Calculated properties

## Au<sub>5</sub>Sc [P-62m, #189], substitutional Ga on the Au site (Ga<sub>Au</sub>) (next to 10 Au and 2 Sc), 1 out of 30
GGA-PBEsol results
substitution energy: -0.4 eV